## monoclinic Ba2Ni5Ge4(001) (C2/m, no. 12), terminated by Ba over Ge
DFT (r2SCAN) results
workfunction: 2.03 eV

## trigonal YbZn2As2(10-10) (P-3m1, no. 164), terminated by ZnAs over ZnAs
DFT (r2SCAN) results
workfunction: 5.51 eV

## cubic Li3Au(111) (Fm-3m, no. 225), terminated by a half layer of Li over Li and Au
DFT (r2SCAN) results
workfunction: 2.81 eV

## tetragonal Y2Cu2In(110) (P4/mbm, no. 127), terminated by a half layer of In over Y
DFT (r2SCAN) results
workfunction: 3.85 eV

## orthorhombic Ti3AlC(010) (Cmcm, no. 63), terminated by 2 Al over 2 Ti
DFT (r2SCAN) results
workfunction: 4.17 eV

## orthorhombic Y4CS2(110) (Cmmm, no. 65), terminated by 2 Y over CS
DFT (r2SCAN) results
workfunction: 3.89 eV

## tetragonal SrPd2Al9(101) (I41/amd, no. 141), terminated by 2 Al over Pd
DFT (r2SCAN) results
workfunction: 4.19 eV

## tetragonal Pt4Zn3Al(001) (I4/mmm, no. 139), terminated by a half layer of Zn over 2 Pt
DFT (r2SCAN) results
workfunction: 4.20 eV